At the DFT (r2SCAN) level, cubic O4TiV2 in Fd-3m shows a shear modulus G of 64 GPa and a Young's modulus E of 171 GPa.
According to r2SCAN+U, triclinic Cu3H2Mo2O10 in P-1 has a shear modulus G of 26 GPa and a Young's modulus E of 64 GPa.
At the r2SCAN+rVV10 level, hexagonal ordered TbTe0.25S0.75 in P6_3/mmc shows a shear modulus G of 48 GPa and a Young's modulus E of 123 GPa.
According to DFT (r2SCAN), tetragonal N2SbTh2 in I4/mmm has a shear modulus G of 37.2 GPa and a Young's modulus E of 96 GPa.
At the DFT (r2SCAN) level, monoclinic AgCd2InS4 in Cm shows a shear modulus G of 16 GPa and a Young's modulus E of 43 GPa.
According to DFT (r2SCAN), hexagonal CrRu3 in P6_3/mmc has a shear modulus G of 147 GPa and a Young's modulus E of 366 GPa.
According to DFT (r2SCAN), tetragonal ordered Mg0.5Cd0.5SnP2 in I-4 has a shear modulus G of 30 GPa and a Young's modulus E of 79 GPa.
At the DFT (r2SCAN) level, trigonal C3Hf2Nb in P-3m1 shows a shear modulus G of 208 GPa and a Young's modulus E of 496 GPa.